Relaxed structures from a DFT study of the aqueous cleavage of the Si-O bond of Si(OH)3-OH by F⁻; 2 further explicit waters

They can include metastable forms and fragments. Learned potentials proposed many of the starting structures.

The reactants' complex (1 F, 8 H, 6 O and 1 Si atoms, charge -1, singlet), relaxed in B3LYP-D4 in a continuum of water:
16
pbc="F F F"
O -1.649 0.007 1.046
Si -0.261 -0.837 1.25
O -0.587 -1.846 2.5
O 0.993 0.124 1.689
O 0.112 -1.695 -0.091
F 0.538 -0.085 -2.039
O 2.139 1.246 -0.501
O -1.691 1.095 -1.441
H -1.766 0.431 0.154
H 0.158 -2.285 2.935
H 1.468 0.588 0.948
H 0.304 -1.145 -0.911
H 1.939 2.191 -0.582
H 1.553 0.793 -1.173
H -2.398 0.753 -2.009
H -0.852 0.663 -1.774

The products' complex (1 F, 8 H, 6 O and 1 Si atoms, charge -1, singlet), relaxed in B3LYP-D4 in a continuum of water:
16
pbc="F F F"
O 0.793 0.585 0.599
Si 0.85 0.912 -0.942
O 0.848 -0.353 -1.982
O -0.34 1.94 -1.466
O -0.579 -2.503 -1.136
F 2.244 1.672 -1.333
O -0.571 2.236 2.17
O -0.151 -1.712 1.426
H 0.246 -0.828 1.141
H 0.298 -1.141 -1.732
H -0.644 2.605 -0.829
H -1.529 -2.432 -1.318
H -0.486 -2.315 -0.165
H -1.486 1.921 2.142
H 0.575 -2.195 1.851
H -0.067 1.606 1.575

An intermediate (1 F, 8 H, 6 O and 1 Si atoms, charge -1, singlet), relaxed in B3LYP-D4 in a continuum of water:
16
pbc="F F F"
O -2.253 0.343 -1.485
Si -1.049 -0.297 -0.496
O 0.055 -1.434 -1.06
O -1.024 0.185 1.13
O 0.075 0.955 -0.949
F -2.145 -1.615 -0.05
O 1.5 0.377 2.316
O 2.657 0.813 -0.232
H -3.079 -0.158 -1.44
H -0.261 -2.341 -0.951
H -1.608 -0.352 1.686
H -0.24 1.849 -0.757
H 0.589 0.313 1.951
H 2.047 0.508 1.511
H 3.025 0.01 -0.629
H 1.711 0.845 -0.547
